DFT results

formula; space group; method; result
NaAg2; No. 227; r2SCAN; "Ag 4d orbital occupancy per atom 9.9; occupied Ag 4d band centre relative to E_F -4.80 eV"
ScTiAg; No. 129; r2SCAN; volume 19.3 A^3/atom
CsYUSe5; No. 63; r²SCAN+rVV10; absolute local spin moment on U including SOC 1.88 μ_B
Rb3CeU2S6; C2/m; HSE06; calculated band-gap energy 0.80 eV
NaPr2(SO4)2F3; No. 15; r2SCAN; "electron DOS effective mass 7.8 m_0; effective density of states at the conduction band edge at 300 K 5.5e+20 cm^-3; energy offset of the second conduction band from the first 0.00 eV; effective hole mass 10 m_0; density of states effective mass of holes 11 m_0; effective density of states in the valence band at 300 K 9.6e+20 cm^-3"
Cr2Pd9Zn; No. 123; r2SCAN; "Cr 3d orbital occupancy per atom 4.8; occupied Cr 3d band centre relative to E_F -1.82 eV; Pd 4d orbital occupancy per atom 9.4; occupied Pd 4d band centre relative to E_F -2.74 eV; Zn 3d orbital occupancy per atom 10; occupied Zn 3d band centre relative to E_F -6.97 eV"
Ca2RhSi3; No. 69; r2SCAN; "partial DOS of Ca 3d states at E_F per eV and Ca atom 0.32; partial DOS of Rh 4d states at E_F per eV and Rh atom 0.66; partial DOS of Si 3p states at E_F per eV and Si atom 0.50"
kesterite Ag2ZnGeS4; No. 82; r²SCAN shifted to the HSE06 gap; "calculated absorption onset relative to the band gap 0.11 eV; photon energy at which the direct absorption coefficient reaches 10 μm⁻¹ 3.19 eV; linear absorption coefficient (direct transitions, 589 nm) 0.00 per μm; ideal PCE at 0.5 μm absorber thickness (direct transitions only) 16.4 %"
Hf2V3W; No. 166; r2SCAN; average interband ε₂ between 800 and 2500 nm 44
Sr2RhPt3As4; No. 115; r2SCAN; product of resistivity and electron mean free path along the least favourable axis 51.5 ×10⁻¹⁶ Ω m²
PbMnO3; No. 13; HSE06; calculated smallest valence-to-conduction band separation at the same k-point 0.15 eV
SrCuScTeS2; No. 63; r²SCAN shifted to the HSE06 gap; "index of refraction along a at a wavelength of 589 nm 3.00; n_b(589 nm) 2.81; refractive index n_c at 589 nm 3.64"